DFT results

Compound, Case, Functional, Remark, "Apparent activation barrier, referenced to the gas-phase reactant [eV]"
bond-breaking step CH₃CH₂I* → CH₃CHI* + hydrogen adatom on iridium (111) with a preadsorbed CH₂CHCH₂ density of 2.9 nm⁻², slab cell with a surface area of 1.03 nm², r2SCAN+rVV10//rev-vdW-DF2, "the same calculation in rev-vdW-DF2 missed its lab check on clean surfaces' barriers; the layer rearranges into a higher form than its reference, and a lower one may exist; any barrier to entering the layer is left out", -0.02